Simulation summary

| crystal | case | functional | remark | result |
|---|---|---|---|---|
| Si(110), with one H on each top Si atom | etch step (*Si)(*SiH)2Si(OH) + H2O2(g) → (*Si)(*SiH)Si(OH)2 + *SiH(OH) (H2O2 breaking the Si-Si chain bond), 1.25 nm² cell | r2SCAN+rVV10 | not checked against measurements | energy of reaction (infinitely separated reactants to product) -4.20 eV |
| zinc-blende ZnS(110) with 1 ML of H₂S (one per surface Zn), one-third dissociated into SH and H | band of the Si-S stretch of SH bonded to Si and Zn (one mode per cell) at the reacting site after the step S-H* + SiMe3(NMe2) → S-SiMe3* + HNMe2, in-plane cell area of 1.2 nm² | r2SCAN+rVV10 | the product may have lower forms | band position (harmonic approximation) 416 cm⁻¹; harmonic wavenumber ν̃ of the deuterated analogue (D instead of H) 394 cm⁻¹ |
| gaseous ScCp2 | - | ωB97M-V//ωB97X-D3(BJ) | - | ground-state spin multiplicity (2S+1) 2 |
| Si–C bond-breaking reaction of Si(OH)₂F-CH₂SiH₃ (a cluster modeling SiC or SiCO) with NH₂O⁻ in water | 3 added explicit waters, c(etchant) = 1 mol/L, along the associative path | PBE0-D3(BJ)/SMD//B3LYP-D4 | this method missed its lab check; B3LYP-D4 and ωB97M-V disagree, so the saddle may be misplaced | maximum Gibbs energy rise from the reactants or any minimum to a later transition state at 25 °C 145.7 kJ mol⁻¹; lg(k/s⁻¹) per bond from Eyring theory at 25 °C and c(etchant) = 1 mol/L -12.7 |
| amorphous phase of Al₃O₃N | reaction Al-O + H2 → Al-H + H-O of one molecule with one Al-O bond, at one 1.84 Å bond picked as typical, with the attacked Al bonded to 3 O and 1 N, and the leaving O to 3 Al at angles of 112° and 141° to the bond, in the product | r2SCAN+rVV10 | a learned potential made the glass; other bonds change too; the molecule falls apart with no barrier | Bader charge on Al at the site of attack 2.45 e; net Bader charge on the departing O -1.54 e; Bader charge of the molecule's attacking hydrogen -0.74 e; QTAIM charge of the transferred H atom 0.57 e |
| corundum (aluminium oxide) | substitutional zinc impurity at the aluminum site next to a hydrogen interstitial defect (Zn(Al)–Hᵢ), spin state with total moment 0 μB for defect charge 0 and 1 μB for defect charge -1, metastable form of the defect at charge 0 | HISS | one charge is never the lowest (negative U); one vibration describes it poorly; from an extrapolated curve; such values missed their lab check | Huang–Rhys factor on the q = -1 potential energy surface, starting from the q = 0 structure 71 |
| amorphous Ga-Zn oxide (Ga:Zn = 2:1) | O atom (of a hydroxyl; neighbours Zn at 1.85 Å (which has 4 O), Zn at 1.95 Å (3 O); H at 0.988 Å; 0.99 Å from the defect) at interstitial H (charge -1; as a hydroxyl; nearest metals Zn at 2.3 Å, Ga at 2.4 Å, Ga at 2.5 Å, Zn at 2.6 Å and Ga at 3.3 Å) | DFT (r2SCAN) | not checked against measurements; a learned potential made the glass; it may ionize in a larger cell; metals trap two of the electrons; without the cell's charged background, about 0.2 eV higher per unit of positive charge; with the core hole its sign may differ | initial-state O 1s binding energy relative to the average for oxygen in the defect-free film -0.48 eV; O 1s BE shift (initial state only, same atom, defective minus pristine) -0.85 eV |
| the reaction RuF5* + Al* → RuF4* + AlF* on Al/Ru-terminated RuAl(110) | - | rev-vdW-DF2 | - | d(Ru–F) at the transition state for the bond being cleaved 2.32 angstrom; r(F···Al) of the newly forming bond in the transition structure 2.28 angstrom; imaginary frequency of the transition state (magnitude, rigid slab) 136 cm⁻¹; net Bader charge on the adsorbate in the activated complex -1.28 e; ZPE difference between transition state and initial state -0.03 eV |